[DFT-PBEsol] SnGe in P63mc: energy of formation = 0.04 eV per atom
[DFT-PBE] rhombohedral Ge4Se3Te in R3m: energy of formation = -0.18 eV per atom